HISS gives Ta3Mn3Ir3Al2Tl (Imm2) (-0.75% biaxial strain in the (001) plane) a calculated band-gap energy of 1.3 eV.